Task: estimate the optB88-vdW result for Cu2PdY3 in #123.
Answer: mean atomic volume 21.0 Å3/atom